CuAuIn2S4 [Fmm2], absolute temperature 300 K
functional: DFT-r2SCAN
frequency below which heat is carried (50%): 31 cm-1
frequency below which heat is carried (90%): 70 cm-1

PbMgF6 [R-3], absolute temperature 600 K
functional: DFT-r2SCAN
frequency below which heat is carried (50%): 48 cm-1
frequency below which heat is carried (90%): 147 cm-1